the gas-phase protolysis TaH3Cp2 + HBr → TaH2Cp2Br + H2 was studied in PBE0-D3(BJ)//ωB97X-D3(BJ) (remark: the same calculation in ωB97M-V missed its lab check on activation energies), where its Δ‡H at 298 K (singlet PES, referenced to separated reactants) equals 48.3 kJ mol⁻¹.

Within ωB97M-V//ωB97X-D3(BJ), the gas-phase silylation PtCl2(CO)2 + Si2Cl6 → Pt(SiCl3)Cl(CO)2 + SiCl4 (remark: not checked against measurements) is found to have a Δ‡H at 298 K (singlet PES, referenced to separated reactants) of 182.8 kJ mol⁻¹.

the gas-phase abstraction Cu(P(CH3)3)(acac) + O → Cu(CH3C(O)CHC(CH2)O)(P(CH3)3) + OH (acac: acetylacetonate) was studied in r²SCAN-D4//ωB97X-D3(BJ) (remark: the same calculation in ωB97M-V missed its lab check on activation energies; the saddle lies below the separated products), where its 298 K activation enthalpy for the triplet channel measured from the separated-reactant asymptote equals -106.7 kJ mol⁻¹.

the gas-phase protolysis Mo(CH2CHCH2)Cp(CO)2 + HBr → MoCpBr(CO)2 + CH3CHCH2 was studied in ωB97M-V//ωB97X-D3(BJ) (remark: this method missed its lab check on activation energies), where its Δ‡H at 298 K (singlet PES, referenced to separated reactants) equals 57.7 kJ mol⁻¹.

the protolytic elimination of HF from WO(OH)F3 + H2O to form WO(OH)2F2 in the gas phase was studied in PW6B95-D3(BJ)//ωB97X-D3(BJ) (remark: the same calculation in ωB97M-V missed its lab check on activation energies; the saddle lies below the separated products), where its Δ‡H at 298 K (singlet PES, referenced to separated reactants) equals 4.3 kJ mol⁻¹.

Within ωB97M-V//ωB97X-D3(BJ), the reaction SiH2I2(g) + SiHCl3(g) → SiHI2SiCl3(g) + H2(g) (remark: not checked against measurements) is found to have a Δ‡H at 298 K (singlet PES, referenced to separated reactants) of 277.5 kJ mol⁻¹.

the reaction RhCl3(g) + SiHCl3(g) → Rh(SiCl3)Cl2(g) + HCl(g) was studied in PW6B95-D3(BJ)//ωB97X-D3(BJ) (remark: not checked against measurements; a ground state's spin is unsure), where its Δ‡H at 298 K (singlet PES, referenced to separated reactants) equals -58.4 kJ mol⁻¹.

the homogeneous gas reaction in which TiF4 and GeH4 swap ligands to yield TiHF3 and GeH3F was studied in PW6B95-D3(BJ)//ωB97X-D3(BJ) (remark: not checked against measurements; the saddle lies below the separated products), where its Δ‡H at 298 K (singlet PES, referenced to separated reactants) equals 132.7 kJ mol⁻¹.

the protolytic elimination of HF from SiFI3 + HI to form SiI4 in the gas phase was studied in PW6B95-D3(BJ)//ωB97X-D3(BJ) (remark: the same calculation in ωB97M-V missed its lab check on activation energies), where its Δ‡H at 298 K (singlet PES, referenced to separated reactants) equals 176.3 kJ mol⁻¹.

Within PBE0-D3(BJ)//ωB97X-D3(BJ), the gas-phase protolysis SiClI3 + HI → SiI4 + HCl (remark: the same calculation in ωB97M-V missed its lab check on activation energies) is found to have a Δ‡H at 298 K (singlet PES, referenced to separated reactants) of 152.6 kJ mol⁻¹.

Within PW6B95-D3(BJ)//ωB97X-D3(BJ), the homogeneous gas reaction in which GeH3Cl and SiH4 swap ligands to yield GeH4 and SiH3Cl (remark: not checked against measurements) is found to have a Δ‡H at 298 K (singlet PES, referenced to separated reactants) of 173.2 kJ mol⁻¹.

the protolytic elimination of HF from Ta(NH2)2F3 + NH3 to form Ta(NH2)3F2 in the gas phase was studied in ωB97M-V//ωB97X-D3(BJ) (remark: this method missed its lab check on activation energies; the saddle lies below the separated products), where its Δ‡H at 298 K (singlet PES, referenced to separated reactants) equals 58.8 kJ mol⁻¹.

the gas-phase protolysis Ir(MeCp)(chd) + HBr → Ir(chd)Br + MeCpH (MeCpH: 1-methylcyclopentadiene, chd: 1,3-cyclohexadiene) was studied in PBE0-D3(BJ)//ωB97X-D3(BJ) (remark: the same calculation in ωB97M-V missed its lab check on activation energies; the saddle lies below the separated products), where its Δ‡H at 298 K (singlet PES, referenced to separated reactants) equals 80.5 kJ mol⁻¹.

Within r²SCAN-D4//ωB97X-D3(BJ), the homogeneous gas reaction in which HfHCl3 and SiH4 swap ligands to yield HfH2Cl2 and SiH3Cl (remark: not checked against measurements; the saddle lies below the separated products) is found to have a Δ‡H at 298 K (singlet PES, referenced to separated reactants) of 96.3 kJ mol⁻¹.

the gas-phase abstraction Si(CH3)4 + H → Si(CH2)(CH3)3 + H2 was studied in r²SCAN-D4//ωB97X-D3(BJ) (remark: the same calculation in ωB97M-V missed its lab check on activation energies), where its enthalpy barrier at 298 K with respect to the free reactants on the doublet potential energy surface equals 8.0 kJ mol⁻¹.

the homogeneous gas reaction in which SiHCl2CH2CH3 and Zn(C2H5)2 swap ligands to yield SiHCl(CH2CH3)2 and Zn(C2H5)Cl was studied in r²SCAN-D4//ωB97X-D3(BJ) (remark: not checked against measurements), where its Δ‡H at 298 K (singlet PES, referenced to separated reactants) equals 78.8 kJ mol⁻¹.

the homogeneous gas reaction in which MoH(O)2Cl and SiH4 swap ligands to yield MoH2(O)2 and SiH3Cl was studied in ωB97M-V//ωB97X-D3(BJ) (remark: not checked against measurements), where its Δ‡H at 298 K (singlet PES, referenced to separated reactants) equals 82.8 kJ mol⁻¹.

the protolytic elimination of CH4 from Pt(CH3)(OH)(CO)2 + H2O to form Pt(OH)2(CO)2 in the gas phase was studied in r²SCAN-D4//ωB97X-D3(BJ) (remark: the same calculation in ωB97M-V missed its lab check on activation energies), where its Δ‡H at 298 K (singlet PES, referenced to separated reactants) equals 174.7 kJ mol⁻¹.

the gas-phase oxidative addition of CH4 to Co(CH2CHCH2)(CO)2 to form CoH(CH2CHCH2)(CH3)(CO)2 was studied in r²SCAN-D4//ωB97X-D3(BJ) (remark: the same calculation in ωB97M-V missed its lab check on activation energies), where its Δ‡H at 298 K (singlet PES, referenced to separated reactants) equals 104.9 kJ mol⁻¹.

Within CCSD(T)//ωB97X-D3(BJ), the protolytic elimination of CH4 from Sn(CH3)2F2 + HF to form Sn(CH3)F3 in the gas phase (remark: the same calculation in ωB97M-V missed its lab check on activation energies; its basis overbinds saddles with such heavy atoms, so the barrier is probably too low) is found to have a Δ‡H at 298 K (singlet PES, referenced to separated reactants) of 102.3 kJ mol⁻¹.

Within r²SCAN-D4//ωB97X-D3(BJ), the gas-phase abstraction SiH2Cl2 + Br → SiHCl2 + HBr (remark: the same calculation in ωB97M-V missed its lab check on activation energies; the saddle lies below the separated products) is found to have an enthalpy barrier at 298 K with respect to the free reactants on the doublet potential energy surface of -6.5 kJ mol⁻¹.

Within PBE0-D3(BJ)//ωB97X-D3(BJ), the gas-phase silylation Sc(Me-amd)Cp2 + Si2H6 → Sc(SiH3)Cp2 + SiH3N(C(CH3)(NCH3))(CH3) (Me-amd: N,N'-dimethylacetamidinate) (remark: not checked against measurements; the saddle lies below the separated products; part of the path wasn't followed, so the barrier may be higher) is found to have a Δ‡H at 298 K (singlet PES, referenced to separated reactants) of 75.9 kJ mol⁻¹.

Within CCSD(T)//ωB97X-D3(BJ), the protolytic elimination of HI from HfI4 + HBr to form HfBrI3 in the gas phase (remark: the same calculation in ωB97M-V missed its lab check on activation energies; its basis overbinds saddles with such heavy atoms, so the barrier is probably too low) is found to have a Δ‡H at 298 K (singlet PES, referenced to separated reactants) of 22.6 kJ mol⁻¹.

Within ωB97M-V//ωB97X-D3(BJ), the protolytic elimination of HF from W(OH)F5 + H2O to form W(OH)2F4 in the gas phase (remark: this method missed its lab check on activation energies) is found to have a Δ‡H at 298 K (singlet PES, referenced to separated reactants) of 58.9 kJ mol⁻¹.

Within r²SCAN-D4//ωB97X-D3(BJ) (ωB97X-V for some structures), the gas-phase addition Mo((CH3)3CN)2Cl2 + N2H4 → Mo((CH3)3CNH)((CH3)3CN)(NH2NH)Cl2 (remark: not checked against measurements) is found to have a Δ‡H at 298 K (singlet PES, referenced to separated reactants) of 38.9 kJ mol⁻¹.

Within PBE0-D3(BJ)//ωB97X-D3(BJ), the protolytic elimination of HCl from WOCl2I2 + HI to form WOClI3 in the gas phase (remark: the same calculation in ωB97M-V missed its lab check on activation energies) is found to have a Δ‡H at 298 K (singlet PES, referenced to separated reactants) of 36.5 kJ mol⁻¹.

the gas-phase abstraction Rh(acac)(cod) + CH3 → Rh(CH3C(O)CHC(CH2)O)(cod) + CH4 (acac: acetylacetonate, cod: 1,5-cyclooctadiene) was studied in PW6B95-D3(BJ)//ωB97X-D3(BJ) (remark: the same calculation in ωB97M-V missed its lab check on activation energies), where its enthalpy barrier at 298 K with respect to the free reactants on the doublet potential energy surface equals 29.2 kJ mol⁻¹.

Within r²SCAN-D4//ωB97X-D3(BJ), the gas-phase ligand exchange SnH(CH3)3 + AlH3 → SnH2(CH3)2 + AlH2(CH3) (remark: not checked against measurements) is found to have a Δ‡H at 298 K (singlet PES, referenced to separated reactants) of 6.6 kJ mol⁻¹.

Within CCSD(T)//ωB97X-D3(BJ), the gas-phase protolysis CrO2Cl2 + N2H4 → CrO2(NH2NH)Cl + HCl (remark: the same calculation in ωB97M-V missed its lab check on activation energies; its basis overbinds saddles with such heavy atoms, so the barrier is probably too low) is found to have a Δ‡H at 298 K (singlet PES, referenced to separated reactants) of 8.8 kJ mol⁻¹.

Within PBE0-D3(BJ)//ωB97X-D3(BJ), the abstraction reaction Nb(CH3O)5 + CH3 → Nb(CH3O)4(HCHO) + CH4 in the gas phase (remark: the same calculation in ωB97M-V missed its lab check on activation energies) is found to have an enthalpy barrier at 298 K with respect to the free reactants on the doublet potential energy surface of 23.3 kJ mol⁻¹.

Within ωB97M-V//ωB97X-D3(BJ), the abstraction reaction Al(CH3)2Cl + Br → Al(CH2)(CH3)Cl + HBr in the gas phase (remark: this method missed its lab check on activation energies; the saddle lies below the separated products) is found to have an enthalpy barrier at 298 K with respect to the free reactants on the doublet potential energy surface of 38.6 kJ mol⁻¹.

the gas-phase oxidative addition MoCp2 + GeH4 → MoH(GeH3)Cp2 was studied in r²SCAN-D4//ωB97X-D3(BJ) (remark: the same calculation in ωB97M-V missed its lab check on activation energies; spin-contaminated), where its Δ‡H at 298 K (singlet PES, referenced to separated reactants) equals 27.5 kJ mol⁻¹.